DFT results

[r²SCAN+SOC] Cs5KBi2 (P-6m2), Rb substituting for K, 1 in 4 (remark: doubtful: it includes the strain energy of another functional's geometry): energy of substitution = 0.02 eV
[DFT-PBEsol] AlScO3 perovskite, point defect La_Sc, 1/8 substitution: energy of substitution = 1.20 eV
[r²SCAN+D3(BJ)-ATM] LiNbO3-type ZnGeO3 (R3c), B substituting for Ge, 1 in 8: energy of substitution = 1.06 eV
[BEEF-vdW] Al2Ga8Zn (Cmmm), point defect Hg_Al, 1/6 substitution (remark: doubtful: it includes the strain energy of another functional's geometry): energy of substitution = 0.47 eV